We ran r2SCAN on the $\mathrm{Bi_{Ge}}$ defect in alpha-quartz GeO$_2$ (sublattice concentration 1/9) and found that its substitution energy is 3.65 eV.